{"formula": "fluorinated monoclinic HfO2(-111), with 18.3 F per nm²", "case": "O atom (bonded to O) of intact adsorbed O3, coverage 0.76 per nm²", "xc": "r²SCAN on r²SCAN+rVV10 geometries", "remark": "the surface is metastable, as it has a lower form; less sure, as electrons probably drifted into a level that the hole pulls down", "final-state Bader charge of O, including the core-hole charge [e]": -0.03, "gain in QTAIM electron population of the adsorbate due to the core hole (exaggerates the charge transfer)": 0.61}
{"formula": "silanol-terminated SiO2 (α-cristobalite, (101) face) with 4.9 single ≡Si–OH sites per nm²", "case": "surface O atom (bonded to Si, and to Ga of the adsorbate; 0.4 Å below the adsorbate-free surface's top heavy atom) beside the adsorbed product of the step O-GaCl2* + Sb(SiMe3)3 → O-GaCl(Sb(SiMe3)2)* + SiMe3Cl (earlier: GaCl3 monomer binds at O-H and loses Cl as HCl), at a coverage of 0.61/nm²", "xc": "r²SCAN on r²SCAN+rVV10 geometries", "remark": "the product may have lower forms; less sure, as electrons probably drifted into a level that the hole pulls down", "final-state Bader charge of O, including the core-hole charge [e]": -0.85}
{"formula": "hydroxylated β-Ga2O3(010) surface with 5.8 terminal and 5.8 bridging OH groups per nm²", "case": "surface O atom (bonded to H and Ga, and to Zn of the adsorbate; 0.2 Å below the adsorbate-free surface's top heavy atom; one of 2 alike) beside the adsorbed product of the step O-H* + O-ZnEt* → (O)2Zn* + C2H6 (earlier: ZnEt2 binds at O-H and loses Et as C2H6), at a coverage of 0.73/nm²", "xc": "r²SCAN on r²SCAN+rVV10 geometries", "remark": "the product may have lower forms", "net Bader charge of the oxygen atom in the ground state [e]": -1.26, "final-state Bader charge of O, including the core-hole charge [e]": -0.80}
{"formula": "OH-terminated m-ZrO2(-111) (4.5 bridging OH nm⁻²)", "case": "surface O atom (bonded to 3 Zr, and to Zr of the adsorbate; 1.0 Å below the adsorbate-free surface's top heavy atom; one of 2 alike) beside the adsorbed product of the step O-H* + O-Zr(NMe2)3* → (O)2Zr(NMe2)2* + HNMe2 (earlier: Zr(NMe2)4 binds at O-H and loses NMe2 as HNMe2), at a coverage of 0.75/nm²", "xc": "r²SCAN on r²SCAN+rVV10 geometries", "remark": "the product may have lower forms", "net Bader charge of the oxygen atom in the ground state [e]": -1.36, "final-state Bader charge of O, including the core-hole charge [e]": -0.84, "initial-state O 1s CLS range over like atoms (max − min) [eV]": 0.14}